Ta2O5 (Cmmm), neutral Ta vacancy, 28-atom cell, Ta-rich | PBE | energy of formation 13.2 eV
antifluorite Mg2Ge (Fm-3m), neutral B interstitial, 24-atom cell, Mg-rich | PBEsol (remark: doubtful) | energy of formation 3.0 eV
ordered Mg0.8Cd0.2Se (#8), neutral Cd-on-Mg antisite defect (site 3 of 4), 30-atom cell, from the pure elements | PBE | energy of formation 1.3 eV
ZrNb3B8 (#191), neutral B self-interstitial, 24-atom cell, from the pure elements | r²SCAN | energy of formation 6.2 eV
TiIrO4 (#65), neutral O vacancy (next to 2 Ir and 1 Ti), 24-atom cell, from the pure elements | r²SCAN (remark: doubtful: it includes the strain energy of another functional's geometry) | energy of formation 3.9 eV
ordered In0.5Ga0.5S, neutral In vacancy in a sheet, 36-atom cell, from the pure elements | r²SCAN | energy of formation 3.1 eV
LaCo2C2 (#139), neutral La vacancy, 25-atom cell, from the pure elements | PBEsol | energy of formation 2.2 eV
Li2FeNiO4 (#119), neutral Ni-on-Fe antisite defect, 32-atom cell, from the pure elements | PBEsol | energy of formation 1.0 eV
Ti5CP4 (#12), neutral P vacancy (site 1 of 2), 30-atom cell, from the pure elements | PBEsol | energy of formation 1.7 eV
gamma-molybdenum monocarbide (#187), neutral Mo vacancy, 36-atom cell, C-rich | PBE | energy of formation 5.4 eV
SrCu4As2 (#166), neutral Sr vacancy, 28-atom cell, from the pure elements | r2SCAN+rVV10 | energy of formation 3.2 eV
ordered Mg2Ge0.5Si0.5O4 (#156), neutral O vacancy (site 3 of 4), 28-atom cell, from the pure elements | r²SCAN (remark: doubtful) | energy of formation 6.6 eV
In2AlP3 (#156), neutral Al vacancy, 24-atom cell, from the pure elements | SevenNet-l3i5 (machine-learned potential) | energy of formation 3.9 eV
TiZnGa2 (#123), neutral Zn-on-Ti antisite defect, 32-atom cell, from the pure elements | PBEsol (remark: doubtful: it includes the strain energy of another functional's geometry) | energy of formation 2.7 eV
calcite (calcium carbonate), neutral Ca vacancy, 40-atom cell, from the pure elements | WC (remark: doubtful: it includes the strain energy of another functional's geometry) | energy of formation 9.9 eV
BFN (Ba2FeNbO6) (#123), neutral Cu in an interstitial position, 30-atom cell, from the pure elements | WC (remark: not the ground state; doubtful: it includes the strain energy of another functional's geometry) | energy of formation 4.0 eV
ordered AlAs0.5Sb0.5 (#115), neutral Sb vacancy, 32-atom cell, from the pure elements | RPBE (remark: doubtful: it includes the strain energy of another functional's geometry) | energy of formation 2.2 eV
Al5GaNP2As3 (Cm), neutral P-on-As antisite (site 2 of 3), 36-atom cell, from the pure elements | PET-OMat-S (machine-learned potential) | energy of formation -0.3 eV
Ga3P2As (P1), neutral P vacancy (site 3 of 4), 24-atom cell, from the pure elements | r²SCAN (remark: doubtful: it includes the strain energy of another functional's geometry) | energy of formation 3.6 eV
AgTa2Sb3 (#115), neutral Sb vacancy (8-fold site), 24-atom cell, from the pure elements | PBEsol | energy of formation 3.0 eV
TaNbP2 (Cm), neutral Ta vacancy (site 1 of 3), 36-atom cell, from the pure elements | r²SCAN | energy of formation 4.6 eV
ordered W0.5Mo0.5Al5 (#149), neutral Al vacancy (site 5 of 5), 36-atom cell, from the pure elements | PET-OMat-S (machine-learned potential) | energy of formation 1.6 eV
HfRh3 (#221), neutral H in an interstitial position, 32-atom cell, Rh-rich | PET-MAD-S 1.6 (machine-learned potential) | energy of formation -0.4 eV
face-centered cubic platinum, neutral lattice vacancy, 27-atom cell, from the pure elements | r²SCAN | energy of formation 0.6 eV [experimental value: Pt (Fm-3m): vacancy formation energy = 1.3 eV (approximate value)]
ordered Sn0.5Ge0.5 (#51), neutral Ge vacancy, 32-atom cell, Ge-rich | PBE | energy of formation 1.4 eV
bismuth oxysulphide (Bi2O2S) (#139), neutral Bi vacancy, 25-atom cell, from the pure elements | PBEsol | energy of formation 5.0 eV
ZrNbC2 (#166), neutral C vacancy, 28-atom cell, from the pure elements | MACE-MPA-0 (machine-learned potential) | energy of formation 0.6 eV
ordered Mg0.125Zn0.875O (#156), neutral O vacancy (site 7 of 8), 48-atom cell, from the pure elements | PBEsol | energy of formation 3.8 eV
trimanganese diphosphide (Mn3P2) (#12), neutral Mn vacancy (11-fold site), 30-atom cell, P-rich | r2SCAN+rVV10 (remark: doubtful: it includes the strain energy of another functional's geometry) | energy of formation 0.5 eV
hexagonal close-packed titanium, neutral lattice vacancy, 36-atom cell, from the pure elements | r2SCAN+rVV10 (remark: doubtful: it includes the strain energy of another functional's geometry) | energy of formation 2.4 eV [experimental value: Ti (P63/mmc): vacancy formation energy = 1.27 eV]
zinc-blende InP (F-43m), neutral P interstitial, 32-atom cell, P-rich | SevenNet-l3i5+D3(BJ) (machine-learned potential) | energy of formation 2.4 eV
NaCdSb (Pnma), neutral Cd vacancy, 24-atom cell, from the pure elements | PBEsol | energy of formation 1.1 eV